Ni6MgAs4 [P-6m2, no. 187] by r2SCAN => near-Fermi-level density of states (DOS, window half-width ≈ 0.4 eV) 0.529 states/eV per atom
Mo5W2Ta [P4/mmm, no. 123] by MS1 => near-Fermi-level density of states (DOS, window half-width ≈ 0.4 eV) 0.453 states/eV per atom, relative energy E_rel (reference: I4/mmm ordering) -1.072 meV atom⁻¹
Co2USi2 [P4/nmm, no. 129] by PBEsol+SOC => near-Fermi-level density of states (DOS, window half-width ≈ 0.2 eV) 1.651 states/eV per atom, largest local magnetic moment (spin contribution) 0.172 μ_B, magnitude of the largest atomic orbital magnetic moment 0.267 μ_B
Y5SiSe4 [I4/m, no. 87] by r2SCAN+D3(BJ)-ATM => near-Fermi-level density of states (DOS, window half-width ≈ 0.2 eV) 0.415 states/eV per atom
VCr2CoRh4 [I4/mmm], at 1.5 GPa by PBEsol (remark: doubtful) => lattice parameter along the a axis 5.270 Å, lattice parameter c 7.185 Å, density 10.41 g/cm^3, mean nearest-neighbor separation 2.588 Å, shortest Rh–neighbor distance in the first coordination shell 2.588 Å, distance from Rh to its farthest first-shell neighbor 2.635 Å
Co2Ti2SiGe [Pmc21, no. 26], Pmc21 order with 67% unlike pairs by PBEsol => near-Fermi-level density of states (DOS, window half-width ≈ 0.4 eV) 0.768 states/eV per atom, energy per atom referenced to the Pmc21-ordered phase with 25% unlike pairs -0.685 meV atom⁻¹
Pb2YNbO6 [C2/m], +2.4% biaxial strain in the (001) plane, other dimensions held by PET-OMat-S (machine-learned potential) => ΔE vs. the undeformed cell 14.93 meV atom⁻¹, mean in-plane stress (negative in compression) 6.415 GPa
BN [F-43m], +1% biaxial strain in the (111) plane by LDA => calculated bandgap energy 4.4 eV; vs experiment: unstrained BN (cubic, F-43m): band gap = 6.2 eV (indirect)
2H-WTe2, -0.75% uniaxial strain along [11-20] by rev-vdW-DF2 => median of the optical transition energies 3.320 eV, ΔE vs. the undeformed cell 0.600 meV atom⁻¹, tension-positive uniaxial stress -0.985 GPa
Co8AgNiPt2 [P2/m, no. 10], -1% uniaxial strain along [010] by EAM (force field) => cell volume per atom 12 Å³ per atom
YNi4Cd [F-43m] by PBEsol+DMFT => calculated bandgap energy 0.0 eV
Sn6Cu4AuCo [P-3m1, no. 164], at 5 GPa by PBEsol => calculated bandgap energy 0.0 eV
CuMnLaP2 [F222, no. 22] by PBEsol => cell volume per atom 16 Å³ per atom
Fe2TiSr3O9 [P4/mmm, no. 123] by PET-OMat-S (machine-learned potential) (remark: without LO-TO splitting) => highest optical phonon frequency at Γ 630 cm⁻¹
Gd2Rh3Al [R-3m], at 5 GPa by r2SCAN => cell volume per atom 17 Å³ per atom
Al6Ba4O12S [I-43m, no. 217] by HSE06 => calculated lowest direct band-gap energy E_dir 4.272 eV
ZnCdMgSe3 [P63mc, no. 186], at 1.5 GPa by WC => calculated bandgap energy 1.0 eV
TiTlAg3S4 [P-43m, no. 215] by RS-DDH => calculated bandgap energy 2.7 eV
SnGe2Si13 [P-42m, no. 111] by HSE06 => calculated bandgap energy 0.9 eV
Sb3AsN12 [R3m, no. 160] by HSE06 => calculated lowest direct band-gap energy E_dir 1.402 eV
γ′-AlNi3 [Pm-3m, no. 221] by SevenNet-0 (machine-learned potential) => formation energy from the elements -0.4 eV atom⁻¹; vs experiment: formation enthalpy = -36.6 kcal/mol (L1_2)
Ni4Ti3Ge2Si2 [Immm, no. 71] by r2SCAN => cell volume per atom 13 Å³ per atom
Pd2ZrSc3 [P4/mmm, no. 123] by PBEsol => formation energy from the elements -0.6 eV atom⁻¹
GaZn4Pt2Si [P-6, no. 174] by r2SCAN => formation energy from the elements -0.4 eV atom⁻¹